Calculated properties

- Sr2KAsF2 in P-6m2, under an applied pressure of 2 GPa: PBEsol average volume per atom 23.2 Å³ per atom
- monoclinic hafnium oxide in P21/c: PBE enthalpy of formation -3.62 eV per atom; vs experimental value: formation enthalpy = -1117.6 kJ/mol (monoclinic, 298 K, combustion calorimetry)
- TiHf2O6 in P-3m1: PBE (remark: doubtful: it includes the strain energy of another functional's geometry) enthalpy of formation -3.22 eV per atom
- BaNa4S2I2 in P4/mmm: PBEsol average volume per atom 33.6 Å³ per atom
- NiCdF4 in P4/mmm: r2SCAN (remark: not the ground state; doubtful: it includes the strain energy of another functional's geometry) enthalpy of formation -2.06 eV per atom
- ordered TaAs0.5P0.5 in P-6m2, ε = +3% along [11-20], all other strain components zero: SevenNet-0 (machine-learned potential) strain energy 10.20 meV/atom, longitudinal stress in uniaxial tension (+) or compression (−) 6.241 GPa
- AgCd in Pm-3m: PBEsol average DOS within approximately ±0.2 eV of the Fermi level 0.250 states/eV per atom
- MnAgF3 in Pm-3m: PBEsol (remark: not the ground state) mass per unit volume 5.408 g/cm³, nearest-neighbor distance averaged over all atoms 2.204 Å, unit-cell parameter a 4.071 Å, average distance from the Ag site to its 12 nearest neighbors 2.879 Å; vs experimental value: a = 4.03 Å (cubic perovskite)
- Al2PAs in P-4m2: PBEsol average volume per atom 21.7 Å³ per atom
- BaFCl in P4/nmm, biaxial ε_∥ = -1.5%, (100) plane: GW (G₀W₀@PBE) calculated band gap E_g 7.88 eV
- ordered GeS0.5Se0.5 in Pmm2: PBEsol mass per unit volume 5.140 g/cm³, nearest-neighbor distance averaged over all atoms 2.585 Å, unit-cell parameter a 3.829 Å, lattice parameter b 5.475 Å, cell parameter along the c axis 3.949 Å, average distance from the Ge site to its 6 nearest neighbors 2.753 Å
- NiAs-type nickel(II) telluride in P63/mmc, ε_[0001] = -2%, uniaxial: PBEsol (remark: without LO-TO splitting) highest optical phonon frequency at Γ 238 cm^-1
- Tl9Sb2AsS9 in P3m1, +3% (11-20) biaxial strain, out-of-plane dimension fixed: HSE06@PBE calculated band gap E_g 2.23 eV
- AlBaSi in P-6m2, biaxial ε_∥ = -1%, (0001) plane: PET-OMAD-S (machine-learned potential) (remark: without LO-TO splitting) highest optical phonon frequency at Γ 422 cm^-1
- MnVZr in Imma, in the ZrNbMn lattice: r²SCAN+rVV10 (remark: doubtful) net spin moment 0.12 μ_B/atom
- Cu6STe5 in Pmm2: LDA average DOS within approximately ±0.4 eV of the Fermi level 0.479 states/eV per atom